First-principles data

tetragonal CaTa2O6 [P42/mnm] | r2SCAN | formation energy from the elements: -3.22 eV/atom
trigonal Tl23Ga(P2O7)6 [P31m] | r2SCAN | formation energy from the elements: -1.79 eV/atom
monoclinic ZnIn4Al2SiP8 [P2] | r2SCAN+rVV10 | formation energy from the elements: -0.43 eV/atom
orthorhombic NiSnF8 [Imm2] | r2SCAN+rVV10 | formation energy from the elements: -2.10 eV/atom
orthorhombic AgSi2P3 [Cmc21] | r2SCAN+rVV10 | formation energy from the elements: -0.15 eV/atom
rhombohedral Gd3BiO6 [R-3m] | r2SCAN | formation energy from the elements: -3.00 eV/atom
cubic NbCu3Po4 [P-43m] | r2SCANh | formation energy from the elements: -0.19 eV/atom
tetragonal ordered Mg0.25Hg0.25Zn0.5Se [I-42m] | r2SCAN+rVV10 | formation energy from the elements: -0.82 eV/atom
TaCoSi [Pnma] | r2SCAN | formation energy from the elements: -0.67 eV/atom
monoclinic LiCa4GaAs2Te3 [P21/c] | r2SCAN+rVV10 | formation energy from the elements: -1.47 eV/atom
triclinic Fe12SbO4(PO4)7 [P1] | r2SCAN+U | formation energy from the elements: -2.06 eV/atom
orthorhombic YTa3O9 [Pmc21] | r2SCAN | formation energy from the elements: -3.29 eV/atom
monoclinic Cs2Cu2ThS4 [C2/m] | HSE06 | formation energy from the elements: -1.39 eV/atom
monoclinic TlZnB5O10 [P21/c] | r2SCAN | formation energy from the elements: -2.17 eV/atom
Sc2HfS4 [Cmmm] | PBEsol | formation energy from the elements: -1.91 eV/atom
monoclinic CaCdHf2O6 [P21/m] | r2SCAN | formation energy from the elements: -3.21 eV/atom
hexagonal Y3O2 [P63/mmc] | r2SCAN | formation energy from the elements: -2.50 eV/atom
TiNbMo [P3m1] | r2SCAN | formation energy from the elements: -0.08 eV/atom
monoclinic Ba3MgNb32O56 [Pm] | r2SCAN | formation energy from the elements: -2.74 eV/atom
tetragonal TlLu3V4O16 [P-4m2] | r2SCAN | formation energy from the elements: -2.88 eV/atom
orthorhombic Cu2AgZn3 [Immm] | r2SCAN | formation energy from the elements: -0.05 eV/atom
trigonal Zr4Ti2In2C3Bi2 [P-3m1] | r2SCAN | formation energy from the elements: -0.71 eV/atom
orthorhombic Ag4Ir6O19 [Imm2] | r2SCAN | formation energy from the elements: -0.57 eV/atom
tetragonal Co2GaO6 [P42/mnm] | r2SCAN | formation energy from the elements: -1.20 eV/atom